Computed values

With HSE06, we obtain for neutral V_{Mn} in ZrMnZn4 (F-43m) (calculated in a cell of 24 atoms) a mean density of states in a window of roughly ±0.4 eV centred on EF of 0.453 states/eV per atom, a spin polarization near the Fermi level of -21.69 % and a max. atomic spin moment ms of 4.071 Bohr magnetons.